{"compound": "gas-phase reaction VCl4 + H2O → VCl3(OH) + HCl", "method": "CCSD(T)//PBE0-D3(BJ)", "remark": "not checked against measurements; the barrier from the reactants' complex may be much higher", "activation enthalpy at 298 K (one step, from separated reactants) [kJ/mol]": 42.3}
{"compound": "a-Ta2O5 (4.7 OH/nm²)", "system": "reaction HfCp2Cl2 → Hf(C5H5)2Cl* + Cl* (HfCp2Cl2 = dichlorobis(cyclopentadienyl)hafnium), 1.27 nm² surface unit cell, gas-phase pressure of 10 Pa", "method": "transition-state theory on ωB97M-V//r²SCAN+rVV10", "remark": "r2SCAN+rVV10 missed its lab check on sticking probabilities; one patch of a glass that a learned potential made; the slab has a lower form", "log10 of the rate constant of the reaction from the adsorbed state in s⁻¹ (250 °C)": 6.8}
{"compound": "Mo(NtBu)2(NMe2)2 adsorbed on hydroxylated anatase TiO2(001), with 4.7 terminal OH per nm²", "system": "coverage 0.39 per nm², intact", "method": "rev-vdW-DF2//r²SCAN+rVV10", "remark": "not checked against measurements; the real surface's reconstruction is left out", "adsorption energy (negative if bound) [eV]": -1.38}
{"compound": "regular Ga-O bond near the interface of amorphous Al2O3 on β-Ga2O3(-201)", "system": "1.8 Å into the β-Ga2O3 from interface 1, total charge 0, reaction: Ga-O + H2 → Ga-H + H-O", "method": "DFT-HSE06", "remark": "one path at one site in one model; the reactants have a lower arrangement; not checked against measurements", "energy of the initial state relative to the neutral site alone and H2 in the gas [eV]": 2.20}
{"compound": "low-density amorphous structure of InGaZnO4 at 5.53 grams per cubic centimetre", "system": "In atom (neighbours O at 2.09, 2.13, 2.18, 2.21, 2.26 and 2.34 Å; nearest metal Zn at 2.93 Å; 5.14 Å from the defect) at an O vacancy (charge +1; the missing O was bonded to 2 In and 1 Ga; nearest metals Ga at 1.3 Å, In at 1.9 Å, In at 2.7 Å, Ga at 3.3 Å and Zn at 3.6 Å)", "method": "LAK on r²SCAN geometries", "remark": "a learned potential made the glass; this form is never the stable one in HSE06", "net s spin on the atom (in its PAW sphere) [electrons]": 0.002, "net p spin on the atom (in its PAW sphere) [electrons]": 0.001, "net d spin on the atom (in its PAW sphere) [electrons]": 0.001}
{"compound": "HfN", "space_group": "Fm-3m", "system": "Pt_Hf, Δμ_i ≤ 0 and vacancy E_f ≥ 0 as the only bounds on the rich limits, no limits from other compounds", "method": "optB86b-vdW on r²SCAN geometries", "remark": "not checked against measurements", "solution energy (Hf-rich, Pt from bulk Pt) [eV]": 4.68, "solution energy (N-rich, Pt from bulk Pt) [eV]": 3.02}
{"compound": "gaseous Nb(OH)4", "system": "name: tetrahydroxoniobium", "method": "PBE0-D3(BJ)//ωB97X-D3(BJ)", "remark": "not checked against measurements", "vertical ionization energy [eV]": 6.95, "adiabatic ionization energy [eV]": 5.76, "adiabatic electron affinity [eV]": 0.21, "anion vertical detachment energy [eV]": 1.07}
{"compound": "breakup of adsorbed Al(N(CH3)2)F into surface-bound AlF and N(CH3)2 fragments on the Al/Ni-terminated (110) face of NiAl", "method": "harmonic transition-state theory on optB88-vdW//rev-vdW-DF2", "remark": "the same calculation in rev-vdW-DF2 missed its lab check on barriers", "log10 of the forward rate constant in s⁻¹ (200 °C)": 1.1, "log10 of the forward rate constant in s⁻¹ (300 °C)": 3.1, "log10 of the forward rate constant in s⁻¹ (400 °C)": 4.5, "log10 of the backward rate constant in s⁻¹ (300 °C, per site at unit coverages)": 10.4}
{"compound": "gaseous AuI2", "system": "name: gold diiodide", "method": "PBE0-D3(BJ)//ωB97X-D3(BJ)", "remark": "not checked against measurements", "vertical ionization energy [eV]": 8.89}
{"compound": "gas-phase dissociative ionization e⁻ + HfCl3(acac) → HfCl3⁺ + acac + 2 e⁻", "system": "acac: acetylacetonato", "method": "B2GP-PLYP-D3(BJ)//ωB97X-D3(BJ)", "remark": "not checked against measurements", "thermochemical threshold energy at 0 K [eV]": 13.55}
{"compound": "non-crystalline SiOCN with 11 atom % H (represented by Si40O40N18C10H14)", "system": "reaction Si-N + HF → Si-F + H-N of one molecule with one Si-N bond, at one 1.72 Å bond picked as typical, with the attacked Si bonded to 2 O and 2 N, and the leaving N to 3 Si at angles of 118° and 118° to the bond, in the product", "method": "r²SCAN+rVV10", "remark": "the glass is a bond-switching model; the attacked bond doesn't fully break", "Bader charge of the attacked Si [e]": 3.21, "Bader charge of the leaving N [e]": -2.05, "Bader charge of the molecule's F [e]": -0.87, "Bader charge of the transferred H [e]": 0.48}
{"compound": "gaseous MoF2Cl2⁺", "system": "doublet, cation of: dichlorodifluoromolybdenum", "method": "ωB97X-D3(BJ)", "Hirshfeld charge on the Mo atom [e]": 1.05, "Hirshfeld charge on each F atom [e]": -0.11, "Hirshfeld charge on each Cl atom [e]": 0.08, "Hirshfeld spin population on the Mo atom": 0.73, "Hirshfeld spin population on each F atom": 0.03, "Hirshfeld spin population on each Cl atom": 0.11}